Simulation summary

Compound  Symmetry  Theory  Remark  top zone-centre optical mode [cm⁻¹]
Mg4PdZn2  R-3m, rhombohedral  PET-OMat-S (machine-learned potential)  without LO-TO splitting  257
CdSTe2Zn2  Imm2, orthorhombic  Stillinger-Weber (force field)  without LO-TO splitting  410
Sb2SnTi6  P-62m, hexagonal  PET-OMAD-S (machine-learned potential)  without LO-TO splitting  311
ordered Cd0.6Hg0.4Te  Imm2, orthorhombic  Stillinger-Weber (force field)  without LO-TO splitting  200
Bi2La3S  P-3m1, trigonal  PBEsol  without LO-TO splitting  211
BaRuPtO6  P312  PBEsol  without LO-TO splitting  658
F6MgMo  C2/m, monoclinic  rVV10  without LO-TO splitting  604
GaIn2Sr4  R-3m, rhombohedral  PBEsol  without LO-TO splitting  117
TaW6  R-3  PET-OMat-S (machine-learned potential)  without LO-TO splitting  195
CoCu6Al  R-3m  SevenNet-l3i5 (machine-learned potential)  without LO-TO splitting  289
ordered In0.5Ga1.5NAs  R3m, rhombohedral  PET-MAD-S 1.6 (machine-learned potential)  without LO-TO splitting  614
LiO3Ru  R-3c, rhombohedral  PBEsol  without LO-TO splitting  695
Au3PdSn6  P2_1/c, monoclinic  r2SCAN  without LO-TO splitting  181
CrRh2  I4/mmm, tetragonal  PET-OMat-S (machine-learned potential)  without LO-TO splitting  288
Fe4GaZn  C2/m, monoclinic  PBEsol  without LO-TO splitting  300
Al2CaZn4  I4/mmm, tetragonal  PBEsol  without LO-TO splitting  428
KHSe3  P-1  PBEsol  without LO-TO splitting  2110
NbV5  P-3m1  PET-OMat-S (machine-learned potential)  without LO-TO splitting  259
In4Rh3  R-3m, rhombohedral  PET-OMAD-S (machine-learned potential)  without LO-TO splitting  193
Y6GaTe5  C2/m  PBEsol  without LO-TO splitting  199
Hf2Zr7  P-62m, hexagonal  PBEsol  without LO-TO splitting  162
Na2AgCl3  Immm  PET-MAD-S 1.6 (machine-learned potential)  without LO-TO splitting  192
AlAs2Ga2P  Imm2, orthorhombic  PBEsol  without LO-TO splitting  415
Al5Co4Fe  P4/mmm, tetragonal  PBEsol  without LO-TO splitting  421